Computed values

| crystal | symmetry | system | method | remark | result |
|---|---|---|---|---|---|
| amorphous SiO2 with 4.1 Si-CH3 per nm² | - | recoil ejection of Si(CH3)2 from the surface, kick along the outward normal to the group Si(CH3)2 as a whole, which has 2 Si-O bonds to the surface and whose Si lies 2.64 Å below the highest atom, 1.45 nm² cell at 0 K, one trajectory after a recoil of 15.83 eV | r²SCAN molecular dynamics | a learned potential made the glass | normal kinetic energy of Si(CH3)2 at 72.18 fs 3.25 eV; normal kinetic energy of Si(CH3)2 at 89.35 fs 1.97 eV; normal kinetic energy of Si(CH3)2 at 116.35 fs 0.85 eV; normal kinetic energy of Si(CH3)2 at 150.71 fs 0.54 eV; normal kinetic energy of Si(CH3)2 at 189.79 fs 0.39 eV; normal kinetic energy of Si(CH3)2 at 233.27 fs 0.36 eV |
| Hf2Si | I4/mcm | Hf on Si's site paired with one Si vacancy | GGA-PBEsol | the same calculation in r2SCAN missed its lab check on diffusion in compounds; a lower path may exist | migration barrier perpendicular to the c axis 5.73 eV; sum of defect formation energy and basal-plane migration barrier, stoichiometric crystal at 300 °C 10.97 eV |
| Co(0001) carrying one adatom | - | reaction Co(acac)2* → Co(acac)2(g) at the added Co atom (originally bonded to 3 Co), 1.31 nm² cell | RPBE//r²SCAN+rVV10 | not checked against measurements; a state may be metastable; another spin state is close in energy; crowded by its periodic images | energy cost of releasing the etch product from the surface into the gas phase -1.31 eV |
| silicon-I | - | Cr at a substitutional site (Cr_Si), charge -1, spin 3/2, about C3v symmetry, nucleus: Si with 3 Si at 2.32 to 2.36 Å and 1 Cr at 2.43 Å, 2.43 Å from the atom with the most spin, mean of 3 alike | r²SCAN on HSE06 geometries | - | spin density integrated over the atom's Voronoi cell -0.100 electrons |
| self-trapped holes (a peroxide at charge +2) in amorphous Ga-Zn oxide (Ga:Zn = 5:1) | - | on atoms within a few Å of an O site at the top of the valence band, originally bonded to Ga at 1.81 Å, Zn at 1.88 Å, Zn at 1.96 Å | r²SCAN | a learned potential made the glass; not checked against measurements, and a related check on crystals missed; a single hole may be bound too weakly; one site in one model; the holes would rather be in the valence band | defect correlation energy U_eff 0.50 eV |
| bare Mo(110) | - | reaction HfCpCl3 → Hf(C5H5)Cl2* + Cl* (HfCpCl3 = trichloro(cyclopentadienyl)hafnium), 1.12 nm² cell | RPBE//r²SCAN+rVV10 | not checked against measurements | energy of the adsorbed products relative to the separated reactants -1.08 eV |
| missing O atom with 2 F atoms added, near the boundary of amorphous Al2O3 on amorphous InGaZn4O7 | - | 1.9 Å into the amorphous Al2O3 from interface 1 | HISS | one site in one model; the glass itself may hold the carrier; the same calculation in HSE06 missed its lab check | Et − Ev (+2/+1), a-InGaZn4O7 0.91 eV |
| gaseous CBr2 | - | name: dibromomethylene | r²SCAN-D4//ωB97X-D3(BJ) | not checked against measurements | vertical electron affinity EA_v 1.67 eV; adiabatic electron affinity (AEA) 2.09 eV; VDE (anion) 2.30 eV |
| niobium | Im-3m | Te at a substitutional site (Te_Nb) | PBEsol + defect scattering theory | - | specific residual resistivity (dilute limit) 5.59 μΩ cm per at.% |
| Pd2Si | P-62m | Si on Pd's site paired with one Pd vacancy | r²SCAN | not checked against measurements; its lowest form is 2 × Pd vacancy plus Si interstitial; may not be converged with the cell's size; may depend on the cell's size; the crystal distorts easily, so it may depend on the cell | Eb for 2 × Pd vacancy and Si interstitial (energy released on pairing) 0.10 eV |
| surface reaction Ir(CH2CHCH2)2(ads) + H(ads) → Ir(CH2CHCH2)(ads) + CH3CHCH2(ads) on Si-terminated IrSi(011) (lattice parameters b < a < c) | - | - | optB88-vdW//rev-vdW-DF2 | the same calculation in rev-vdW-DF2 missed its lab check; the saddle is only one stage's, and another may be higher; DFT didn't follow the whole path | transition-state energy relative to the separately adsorbed reactants 1.06 eV |
| interstitial hydrogen in an amorphous SiO2 stack between TiN(001) electrodes, enriched by 1.7 O per nm² | - | 3.2 Å inside the electrode from interface 1, 8.6×10¹³ per cm² | HSE | one site in one model; only its sign was checked against measurements | shift in electron barrier height (positive if the EWF increases) -0.01 eV |